SrPd2Ga3 (Cmcm)
functional: r²SCAN
nearest neighbours (Pd–Ga): 2.51 Å
nearest neighbours (Ga–Ga): 2.56 Å
nearest neighbours (Sr–Ga): 3.25 Å

Ag1 Cu1 Se4 Tl2 (I-4)
functional: r2SCAN+rVV10
nearest neighbours (Cu–Se): 2.39 Å
nearest neighbours (Ag–Se): 2.62 Å
nearest neighbours (Tl–Se): 2.69 Å

C11H17N3O4S (P-1)
functional: r2SCAN+rVV10
nearest neighbours (H–O): 0.97 Å
nearest neighbours (H–N): 1.01 Å
nearest neighbours (C–H): 1.08 Å
nearest neighbours (C–N): 1.29 Å
nearest neighbours (C–O): 1.35 Å
nearest neighbours (C–C): 1.39 Å

C15H17N5O (P-1)
functional: r2SCAN+rVV10
nearest neighbours (H–N): 1.02 Å
nearest neighbours (C–H): 1.08 Å
nearest neighbours (C–N): 1.17 Å
nearest neighbours (C–O): 1.24 Å
nearest neighbours (C–C): 1.37 Å